Simulation summary

We ran optB88-vdW//rev-vdW-DF2 on the elementary step SiI$_2$N(CH$_3$)$_2$* + * → SiIN(CH$_3$)$_2$* + I* on TaSi$_2$(10$\bar{1}$2) with Si termination (remark: not checked against measurements; the surface itself rearranges) and found that its surface reaction energy ΔE, each adsorbate in its own cell is -0.62 eV.
When the gas-phase reaction TiCl4 + SiH4 → TiHCl3 + SiH3Cl is calculated with transition-state theory on PBE0-D3(BJ) (remark: not checked against measurements), the log10(k′/s⁻¹), with k′ the pseudo-first-order rate constant at 100 Pa co-reactant and 200 °C is -8.9, the log10(k′/s⁻¹), with k′ the pseudo-first-order rate constant at 100 Pa co-reactant and 300 °C is -6.6 and the log10(k′/s⁻¹), with k′ the pseudo-first-order rate constant at 100 Pa co-reactant and 400 °C is -5.1.
We ran HSE06 on r2SCAN+rVV10 geometries on chromium-doped wurtzite AlN (41.7% of cation sites) (zero external stress, random alloy modelled by one Al$_{28}$Cr$_{20}$N$_{48}$ SQS) (remark: this method missed its lab check; a structure wasn't relaxed in its final electronic state; an electronic state is unsure; a structure has almost no gap, so the k-mesh may be too coarse) and found that its calculated band-gap energy (counting any defect levels) is 0.52 eV.
When Si–N bond scission in Si(NH$_2$)$_3$-N(CH$_3$)SiH$_3$, a molecular model of SiCN, via acidic hydrolysis with H$_3$O⁺ in water (plus 3 explicit H2O, etchant conc. 1 M, proceeding associatively on a path other than the lowest found) is calculated with LC-ωPBE-D3(BJ)/SMD//B3LYP-D4 (remark: this method missed its lab check; ωB97M-V's Si-N barriers are far below those from measured etch rates), the free energy of activation ΔG$_{act}$ (25 °C, max. rise from reactants or any prior minimum) is 64.2 kJ/mol.
When a Ga atom (bonded to 4 O; 3.39 Å from the defect) at an O vacancy (charge +2; the missing O was bonded to 1 Ga and 2 Zn; nearest metals Zn at 1.9 Å, Ga at 2.1 Å, Zn at 2.6 Å, Zn at 2.8 Å and Zn at 3.3 Å) in amorphous form of InGaZnO$_4$ is calculated with r2SCAN meta-GGA (remark: not checked against measurements; a learned potential made the glass; without the cell's charged background, about 0.2 eV higher per unit of positive charge; with the core hole its sign may differ), the initial-state Ga 1s core-level shift (CLS) from the mean Ga binding energy in the defect-free film is 0.37 eV and the initial-state Ga 1s core-level shift (CLS) from the same atom's binding energy in the pristine structure is 0.55 eV.
When dissociative electron ionisation of an isolated CF$_3$COF molecule giving neutral CF$_2$CFO, F⁺ and 2 outgoing electrons (parent molecule: trifluoroacetyl fluoride) is calculated with ωB97M-V//ωB97X-D3(BJ), the thermodynamic threshold energy at 0 K is 22.35 eV.
When reacted HfCl4 (split into Cl3Hf (on O) and Cl (on Si)) on a-SiO$_2$ with CH$_3$ bonded to surface Si at 4.1 groups/nm² (at a coverage of 0.69/nm²) is calculated with r2SCAN on r2SCAN+rVV10 geometries (remark: one small patch, and a learned potential made the glass; other products may be lower), the ΔVL on adsorption with respect to the adsorbate-free substrate is 0.60 eV.
When the gas-phase dissociative electron attachment e⁻ + 4-CF3C6H4NH2 → C7H6F2N (SMILES Nc1ccc([C](F)F)cc1) + F⁻ (parent molecule: 4-(trifluoromethyl)aniline) is calculated with PBE0-D3(BJ)//ωB97X-D3(BJ) (remark: not checked against measurements), the thermodynamic threshold energy at 0 K is 1.69 eV.
When an O atom (neighbours Ga at 1.92 Å (which has 5 O), In at 2.15 Å (6 O), In at 2.22 Å (6 O), In at 2.28 Å (6 O)) in amorphous In-Ga oxide (In:Ga = 1:1) (defect-free, quenched sample 1) is calculated with HSE06 ΔSCF on r2SCAN geometries (remark: not checked against measurements; a learned potential made the glass), the O 1s BE shift vs. mean O BE of the defect-free film is 0.04 eV.
We ran PBE0-D3(BJ)//ωB97X-D3(BJ) on gaseous ZnEt(NiPr2) (name: (diisopropylamido)(ethyl)zinc) (remark: not checked against measurements; the ion is at best metastable) and found that its adiabatic electron affinity (AEA) is -0.37 eV and its VDE of the anion is 0.41 eV.
We ran optB88-vdW//rev-vdW-DF2 on C6* chain scission to 2 CCC* on Rh(211) (chain-C6: a chain of bare carbon atoms) (remark: not checked against measurements) and found that its surface reaction energy ΔE, each adsorbate in its own cell is -0.09 eV.
We ran ωB97M-V//r2SCAN+rVV10 on the reaction Al(NMe2)* + F* + HNMe2(g) → Al(NMe2)2* + HF(g) at a top Al atom (originally bonded to 3 O and 3 F) on fluorinated (0001)-oriented alpha-phase Al$_2$O$_3$, fluorine areal density 15.3×10¹⁴ cm⁻² (surface unit cell of 1.37 nm²) (remark: not checked against measurements; a state may be metastable) and found that its ΔE$_{uptake}$ of the ligand is 2.55 eV.
We ran PBEsol on r2SCAN geometries on Al on the Ti site in Ti$_5$Si$_3$ (titanium silicide) (space group No. 193) (energetically preferred site among the inequivalent ones) (remark: not checked against measurements) and found that its defect formation energy of dissolved Al, chemical potentials fixed by bulk Al and bulk Ti is 1.19 eV.
We ran RPBE//rev-vdW-DF2 on the SiF$_3$N(CH$_3$)$_2$* fragmentation step giving N(CH$_3$)$_2$* + SiF$_3$* on a NiSi(111) slab with an Ni/Si mixed termination and found that its energy of the activated complex relative to the reactant in the gas phase is 0.69 eV.
We ran ωB97M-V//ωB97X-D3(BJ) on dissociative electron ionisation of an isolated NHCl$_2$ molecule giving neutral NCl$_2$, H⁺ and 2 outgoing electrons (remark: not checked against measurements) and found that its thermodynamic threshold energy at 0 K is 16.83 eV.
We ran ωB97M-V/SMD//B3LYP-D4 on SiF(CH$_3$)$_2$(OSiH$_3$) + H$_3$PO$_4$ = SiF(CH$_3$)$_2$(OP(O)(OH)$_2$) + SiH$_3$(OH) (aqueous, forward reaction) (1 M in pure H2O, no dissociation, no explicit solvent waters) (remark: checked against only a few measurements) and found that its reaction Gibbs energy Δ$_r$G at 25 °C is 7.4 kJ/mol and its reaction electronic energy is 3.2 kJ/mol.